Calculated properties

Zr<sub>2</sub>MnRh (P4/mmm), (110) slab, 6.8 Å film / PBEsol+DMFT / largest persistent d-electron local moment in the paramagnet 2.163 Bohr magnetons / largest unscreened (instantaneous) d-shell local moment 2.740 Bohr magnetons
BaIrRhB2 (I-4m2), neutral Ir interstitial, 25-atom cell / PBEsol / DOS within ~0.4 eV of E<sub>F</sub> 0.278 states/eV per atom
Gadox (Gd<sub>2</sub>O<sub>2</sub>S) / PBEsol / net spin moment 2.8 μ_B/atom
CdHg<sub>5</sub>S<sub>6</sub> (P1), neutral vacant Hg site (site 3 of 3), 24-atom cell / r²SCAN+D4 / net μ<sub>spin</sub> per cell 0.000 Bohr magnetons / maximum local spin moment 0.000 Bohr magnetons
Ba2ZnAl (R3m) / PBEsol / DOS within ~0.2 eV of E<sub>F</sub> 1.146 states/eV per atom / mean Fermi velocity ⟨v<sub>F</sub>⟩ 2.338 10⁵ m/s / polycrystalline shear modulus in the Voigt-Reuss-Hill approximation 4.70 GPa / VRH Young's modulus 12.58 GPa / elastic stiffness constant C<sub>11</sub> 24.52 GPa / elastic stiffness constant C<sub>12</sub> 8.71 GPa
TaB<sub>2</sub> (I4<sub>1</sub>/amd), (100) slab, 6.4 Å film / BEEF-vdW / theoretical VBM–CBM gap 0.0 eV [experiment: bulk TaB2 (P6/mmm): band gap = 0 eV (metallic, no gap)]
AgGaS<sub>2</sub> (Pmn2<sub>1</sub>) / HSE06 / a-axis lattice constant 3.875 Å / unit cell dimension b 8.098 Å / c 5.621 Å / ρ<sub>calc</sub> 4.550 g/cm3 / nearest-neighbor distance averaged over all atoms 2.295 Å / shortest interatomic distance 2.159 Å [experiment: AgGaS2 (I-42d): density = 4.702 g/cm³ (298 K)]
Sc<sub>2</sub>VAlO<sub>6</sub> (R3), Zn dopant on an Al site, 1 in 4 / PBEsol / DOS within ~0.4 eV of E<sub>F</sub> 0.349 states/eV per atom / spin polarization around the Fermi energy 99.83 % / net μ<sub>spin</sub> per cell 7 Bohr magnetons / maximum local spin moment 1.510 Bohr magnetons
ScMn6Sn6 (P6/mmm), Sb substituting for Sn (site 3 of 3), 1 in 18 / BEEF-vdW (remark: doubtful) / net μ<sub>spin</sub> per cell 37.29 Bohr magnetons
epsilon carbide (Fe<sub>3</sub>C), neutral O interstitial defect, 24-atom cell / r²SCAN / DOS within ~0.4 eV of E<sub>F</sub> 0.549 states/eV per atom / spin polarization around the Fermi energy -41.62 % / net μ<sub>spin</sub> per cell 43.18 Bohr magnetons / maximum local spin moment 2.571 Bohr magnetons
ScIrGa (Pnma) / PET-MAD-S 1.6 (machine-learned potential) / softest optical mode frequency at q = 0 (negative if unstable) 42.62 cm^-1
Ag<sub>8</sub>Zn<sub>2</sub>Ga (C2/m) / HSEsol / DOS within ~0.4 eV of E<sub>F</sub> 0.233 states/eV per atom
NiTi<sub>2</sub>O<sub>5</sub> (Cmcm), (001) slab, 14.8 Å film / r²SCAN+rVV10 / CBM depth below vacuum 3.4 eV
ordered Ge<sub>0.75</sub>Si<sub>0.25</sub> (P2<sub>1</sub>/m), Al dopant on a Ge site (site 1 of 3), 1 in 48 / r²SCAN / a-axis lattice constant 6.532 Å / unit cell dimension b 3.951 Å / c 6.841 Å / average distance from the impurity site to the 4 nearest atoms 2.443 Å / volumetric strain based on volume per atom 0.144 %
ordered SnS<sub>0.5</sub>Se<sub>0.5</sub> (R3m) / rVV10 / a-axis lattice constant 4.108 Å / c 23.39 Å
Mg<sub>4</sub>NiO<sub>5</sub> (C2/m), (100) slab, 17.1 Å film / HSE06 / net spin moment 0.2 μ_B/atom